{"compound": "KScO2", "space_group": "P63/mmc", "method": "SevenNet-l3i5 (machine-learned potential)", "atomic volume [A^3/atom]": 14.1}
{"compound": "Cd4SnS5", "space_group": "I4/mmm", "system": "under an applied pressure of 0.5 GPa", "method": "PET-OMAD-S (machine-learned potential)", "remark": "without LO-TO splitting", "highest phonon wavenumber at q = 0 (without LO–TO splitting) [cm⁻¹]": 266}